Calculated properties

product complex of the gas-phase protolysis MoCp(CO)2(NO) + HI → MoI(CO)2(NO) + CpH, 2S+1 = 1 by PW6B95-D3(BJ)//ωB97X-D3(BJ) (remark: not checked against measurements) -> enthalpy at 298 K relative to the separated reactants 17.3 kJ/mol
a-InGaZnO4 obtained at a quenching rate of 270 K ps⁻¹, O atom (neighbours Ga at 1.88 Å (which has 3 O), Zn at 2.07 Å (4 O), In at 2.34 Å (6 O), In at 2.39 Å (5 O); 2.88 Å from the defect) at an O vacancy holding one H (charge +1; as H on metal; the missing O was bonded to 1 In and 2 Ga; nearest metals Ga at 1.8 Å, Ga at 2.0 Å, In at 2.5 Å, In at 3.2 Å and Zn at 3.2 Å) by HSE06 on r2SCAN geometries (remark: such values missed their lab check; a learned potential made the glass; includes a lasting rearrangement of the glass) -> quadrupole coupling C_Q of ¹⁷O -3.57 MHz, field-gradient asymmetry η 0.28
the gas-phase reaction ScCl2(hmds) → ScCl2 + hmds, hmds: bis(trimethylsilyl)amido by a collision-limit estimate on ωB97M(2)//PBE0-D3(BJ) (remark: not checked against measurements) -> log10 of an upper bound on the high-pressure rate constant in s⁻¹ (200 °C) -34.3, log10 of an upper bound on the high-pressure rate constant in s⁻¹ (300 °C) -24.6, log10 of an upper bound on the high-pressure rate constant in s⁻¹ (400 °C) -17.9
the reaction cyclo[CCH2CHCHCHCH2CH2CH]* → cyclo[CCHCH2CH2CHCHCHCH]* + H* on Si-terminated IrSi(011) (axes b < a < c) by rev-vdW-DF2 (remark: not checked against measurements) -> reaction energy (each species adsorbed separately) -0.03 eV
the reaction H2O* → OH* + H* on Ir(111) by optB88-vdW//rev-vdW-DF2 (remark: not checked against measurements) -> reaction energy (each species adsorbed separately) 0.23 eV
diamond cubic Si (Fd-3m), Ar migration by the interstitial mechanism, path: the lowest for long-range travel, charge 0 by r²SCAN (remark: a rival form or path lies close; this method missed its lab check) -> lowest principal value of the saddle's elastic dipole less the ground state's orientation average (positive if it expands the crystal) -14.8 eV, middle principal value of the saddle's elastic dipole less the ground state's orientation average (positive if it expands the crystal) 7.1 eV, highest principal value of the saddle's elastic dipole less the ground state's orientation average (positive if it expands the crystal) 7.1 eV
aqueous Si–F bond cleavage in Si(OH)F2-F by H2O with the assistance of HF, explicit solvation by 3 further H2O, 1 mol dm⁻³ etchant, by an associative mechanism by ωB97M-V/C-PCM//B3LYP-D4 (remark: this method missed its lab check; the change with temperature is unreliable) -> log10 of the Eyring rate per bond in s⁻¹ (80 °C, 1 mol/L of etchant) 2.5
AlCu (C2/m), silicon-for-copper substitution, 4i Wyckoff site of Cu, closest atom Al at a distance of 2.49 Å, unit cell with β = 125° by r²SCAN -> relaxation volume (240-site supercell) 3.7 Å³, distance from the defect atom to the nearest Cu atom 2.44 Å, displacement of the Si defect atom from the center of its site 0.11 Å, Bader charge of the Si defect atom -1.56 e
monoclinic HfO2 (P21/c), interstitial Ir, net spin 1 μB at charge +4 and 0 μB at charge +3 by HSE (remark: an unsure charge correction; such energies were too low in their lab check) -> vertical emission energy if radiative (electron capture at charge +4) 4.06 eV
polar orthorhombic (Pca21) HfO2 with Sc on 12.5% of the cation sites and F on 6.25% of the anion sites, stress-free, one quasi-random Hf28Sc4O60F4 cell, uniform polarization reversal with oxygen crossing the cation planes, through Pbcm by r²SCAN (remark: not checked against measurements) -> switching barrier 155.9 meV per formula unit, energy of the reversed state relative to the start, with the dopants left in place -0.1 meV per formula unit, spontaneous polarization (half the charge switched along c) 65.2 μC/cm²
Lu-doped wurtzite AlN with Lu on 33.3% of cation sites, σ = 0, monodomain, single SQS configuration, Al32Lu16N48 by r2SCAN+rVV10 (remark: this method missed its lab check) -> piezoelectric constant d33 17.3 pm/V, piezoelectric constant d31 -7.0 pm/V, piezoelectric constant d15 -3.5 pm/V, piezoelectric constant d33,f of a clamped film (along c) 9.47 pm/V
aqueous cleavage of the Sn-O bond of Sn(OH)3-OZn(OH)(H2O)2 (a cluster model of an oxide of In, Ga, Zn or Sn, such as IGZO or ITO) by H3PO4, extra explicit waters: 3, etchant: 1 M, path: new group binds to the metal first by ωB97M-V/C-PCM//B3LYP-D4 (remark: this method missed its lab check; the change with temperature is unreliable; the metal has fewer neighbors than in many solids, so may react far more easily than its film; the metal may hold too few waters; ωB97M-V's barriers on metals are below measured ones; forms with a further bridge, which can be much lower, were left out) -> log10 of the Eyring rate per bond in s⁻¹ (80 °C, 1 mol/L of etchant) 0.5, log10 of the Eyring rate per bond in s⁻¹ (160 °C, 1 mol/L of etchant) 2.5
wurtzite AlN with In on 16.7% of the cation sites, (0001) film at -1% biaxial strain, one quasi-random Al40In8N48 cell by GGA-PBEsol (remark: not checked against measurements) -> static permittivity perpendicular to c (at fixed strain) 8.77, static permittivity along c (at fixed strain) 10.22
RhAl (Pm-3m), interstitial Rh by RPBE (remark: not checked against measurements) -> effective formation energy (stoichiometric crystal at 300 °C) 6.63 eV
gaseous YCl3(PH3)⁻, doublet, anion of: trichloro(phosphine)yttrium by ωB97X-D3(BJ) -> Hirshfeld spin population on the phosphine ligand 0.26
gaseous bis(ethylcyclopentadienyl)ruthenium (Ru(EtCp)2), C atom (bonded to 3 H and C; one of 2 alike), isolated molecular species by PBEsol ΔSCF on r2SCAN+rVV10 geometries (remark: its lab check passed, but lacked some of these elements) -> core-level C 1s binding energy (from the vacuum level, calibrated to one measured line) 290.27 eV, core-level C 1s binding-energy shift (relative to C bonded to 4 H in gaseous CH4) -0.57 eV
molybdenum, geometry optimized at the r²SCAN level by r2SCAN with spin–orbit coupling -> product ρλ of resistivity and mean free path (constant mean free path) 6.32 ×10⁻¹⁶ Ω m²
SiGe (F-43m) with In on 3.7% of the Si sites (8.7×10²⁰ cm⁻³), ordered alloy, periodic array of neutral dopants, at the undoped r2SCAN lattice, no spin-orbit coupling by LAK on r2SCAN geometries (remark: not checked against measurements; the mass is rough, as the band is strongly mixed) -> band velocity relative to the undoped band's (corrected for the array's band folding, at the Fermi surface) 0.96
β-Si3N4(0001) with 6.0 NH2 and 6.0 NH per nm², band of the antisymmetric C-H stretch of CH3 bonded to C (4 modes per cell) at the reacting site after the step N-H* + Hf(MeCp)2Me(OMe) → N-Hf(MeCp)2(OMe)* + CH4, 1.5 nm² cell by r2SCAN+rVV10 (remark: such values missed their lab check in r2SCAN+rVV10; the product may have lower forms) -> harmonic wavenumber of the band's lowest mode 3061 cm-1, harmonic wavenumber of the band's highest mode 3110 cm-1, harmonic wavenumber (as seen by a field normal to the surface) 3099 cm-1, harmonic wavenumber (as seen by a field parallel to the surface) 3084 cm-1
MgO (Fm-3m), La on Mg's site, charge +1, no free-carrier scattering by r2SCAN + T-matrix and Boltzmann transport (remark: this method missed its lab check on dopants that give free carriers; the defect's scattering is probably a little low) -> threshold defect concentration (lowering the lattice thermal conductivity at 300 K by 10%) 1.4e+19 cm⁻³, threshold defect concentration (lowering the lattice thermal conductivity at 300 K by 50%) 2e+20 cm⁻³
an extra O atom in amorphous Ta50Si20N30, mean over cells, most stable site half filled in equilibrium with ideal triplet O2 gas by r²SCAN (remark: not checked against measurements; the glass itself settled at a site, which makes this unsure; a learned potential made the glass) -> log10 of the gas pressure in bar (25 °C) -107.5, log10 of the gas pressure in bar (100 °C) -84.0, log10 of the gas pressure in bar (400 °C) -42.4
titanium (P63/mmc), substitutional Ag solute on the Ti site at the (0001) deformation fault (I2) by r²SCAN (remark: not checked against measurements; this method probably overstates the magnetism) -> segregation energy (on the site nearest the fault plane, negative if bound) -0.293 eV
gas-phase dissociation Zr(OMe)3⁻ → Zr(OMe)2⁻ + OCH3 by ωB97M-V//ωB97X-D3(BJ) (remark: not checked against measurements) -> dissociation energy at 0 K 4.71 eV
MoSi2(110) surface step SiClF3(a) → SiF3(a) + Cl(a) (tetragonal phase, Mo/Si-terminated) by harmonic transition-state theory on rev-vdW-DF2 (remark: this method missed its lab check on barriers) -> log10 of the forward rate constant in s⁻¹ (200 °C) 8.6, log10 of the forward rate constant in s⁻¹ (300 °C) 9.2, log10 of the forward rate constant in s⁻¹ (400 °C) 9.7, log10 of the backward rate constant in s⁻¹ (300 °C, per site at unit coverages) -1.9, log10 of the reaction probability per collision from the gas (300 °C) -3.0
dissociative electron capture by gaseous SiF2Cl2 to give SiFCl2 + F⁻ by ωB97M-V//ωB97X-D3(BJ) (remark: not checked against measurements) -> thermochemical threshold energy at 0 K 3.44 eV
amorphous In-Zn-O with In:Zn = 1:3, In atom (with a share of the trapped electrons; neighbours O at 2.12, 2.24, 2.31, 2.33 and 2.33 Å; nearest metal Zn at 2.84 Å; 2.01 Å from the defect) at an O vacancy (charge 0; the missing O was bonded to 3 In and 1 Zn; nearest metals In at 2.0 Å, In at 2.0 Å, In at 2.7 Å, Zn at 2.7 Å and Zn at 2.9 Å) by r²SCAN (remark: such values missed their lab check, which had only other elements; a learned potential made the glass; it may ionize in a larger cell) -> quadrupole coupling C_Q of ¹¹⁵In -166 MHz, field-gradient asymmetry η 0.55
clean C54-TiSi2(001) slab, surface Ti atom (bonded to 8 Si, and to F of the adsorbate; 0.1 Å above the adsorbate-free surface's top heavy atom; one of 3 alike) beside reacted SF6 (split into F3S (on Si) and 3 × F (on Ti)), adsorbed at an areal density of 0.64/nm² by r2SCAN on r2SCAN+rVV10 geometries (remark: the thin slab distorts; the surface is metastable, as it has a lower form; other products may be lower) -> Bader charge of Ti (ground state) 1.49 e, Bader charge of Ti (with the core hole, counting its charge) 1.08 e, range of the initial-state Ti 2p3/2 shifts over the like atoms (highest less lowest) 0.07 eV
the reaction star-C4* → CCC* + C* on Ni-terminated δ-Ni2Si(100) (axes b < a < c), star-C4: three bare carbon atoms around a fourth by harmonic transition-state theory on rev-vdW-DF2 (remark: this method missed its lab check on barriers; the surface itself rearranges) -> log10 of the forward rate constant in s⁻¹ (200 °C) 4.8, log10 of the forward rate constant in s⁻¹ (300 °C) 6.3, log10 of the forward rate constant in s⁻¹ (400 °C) 7.4
Mg-Mo co-doped wurtzite AlN with 6.25% Mg and 2.08% Mo on the cation sites, σ = 0, monodomain, single SQS configuration, Al44Mg3MoN48 by r²SCAN (remark: the same calculation in r2SCAN+rVV10 missed its lab check) -> piezoelectric constant d33 6.3 pm/V, piezoelectric constant d31 -2.4 pm/V, piezoelectric constant d15 -2.4 pm/V, piezoelectric constant d33,f of a clamped film (along c) 4.76 pm/V
4H-SiC (P63mc), Be on Si's site next to interstitial O, 4H polytype, charge -2, Cs symmetry, local vibrational mode: the highest of 5, mainly a stretch of C-O by HSE06 at r2SCAN's lattice -> harmonic wavenumber 1227 cm-1
gaseous Mo(allyl)(CO)2, name: (allyl)dicarbonylmolybdenum by B2GP-PLYP-D3(BJ)//ωB97X-D3(BJ) (remark: not checked against measurements; a ground state's spin is unsure) -> vertical ionization energy 7.40 eV, adiabatic ionization energy 6.71 eV, vertical electron affinity 1.71 eV, adiabatic electron affinity 2.05 eV
amorphous porous organosilicate (SiCOH) with a 2:3 molar ratio of methyl groups to silicon (Si27C18O45H54 structural model), reaction Si-CH3 + H2 → Si-H + CH4 of one molecule with one Si-CH3 bond, one bond chosen for a low TS, 1.84 Å long, coordination 3 O + 1 C at the attacked Si and 3 H + 1 Si at the leaving C, angles to the bond at that C 110°, 111°, 111° by r2SCAN+rVV10 (remark: the glass is a bond-switching model; other bonds change too) -> zero-point correction to the transition-state energy (relative to the free gas and the empty glass) 0.12 eV